Compound	Symmetry	System	Method	Remark	Surface energy γ relative to the bulk crystal and gas-phase H$_2$ [J m⁻²]
c-Si	-	(001) surface plane, film thickness: 5.4 Å, termination: H	LDA	-	0.165
ordered Sn$_{0.5}$Ge$_{0.25}$Si$_{0.25}$	P3m1	(11$\bar{2}$0) surface plane, film thickness: 6.4 Å, termination: H	PBE	-	0.165
ordered Sn$_{0.5}$Ge$_{0.5}$	F$\bar{4}$3m	(110) surface plane, film thickness: 6.5 Å, termination: H	PBE+D3(BJ)	-	0.557
zinc blende Si$_{0.5}$Ge$_{0.5}$	-	(110) surface plane, film thickness: 21.5 Å, termination: H	PBE	doubtful: it includes the strain energy of another functional's geometry	0.280
diamond-cubic Ge	Fd-3m	(111) surface, 16.4 Å film, hydrogen-capped	r2SCAN	doubtful: it includes the strain energy of another functional's geometry	0.316
SnSi3	Pmma	(100) surface, 7.9 Å film, hydrogen-capped	revPBE	-	0.009
lonsdaleite-type Sn	-	(10$\bar{1}$0) surface plane, film thickness: 8.0 Å, termination: H	PBE	-	0.317
Ge$_3$Si$_2$Sn	P3m1	(11$\bar{2}$0) surface plane, film thickness: 8.1 Å, termination: H	WC	doubtful: it includes the strain energy of another functional's geometry	0.126
Ge$_2$SiSn$_3$	P3m1	(11$\bar{2}$0) surface plane, film thickness: 6.4 Å, termination: H	SevenNet-l3i5 (machine-learned potential)	-	0.515
GeSi$_4$Sn	Cm	(010) surface plane, film thickness: 4.0 Å, termination: H	PBEsol	-	0.226
Si$_2$Sn	Imma	(100) surface plane, film thickness: 6.1 Å, termination: H	PET-MAD-S 1.6 (machine-learned potential)	-	0.272
SiSn	F-43m	(110) surface, 6.4 Å film, hydrogen-capped	PBE	-	0.281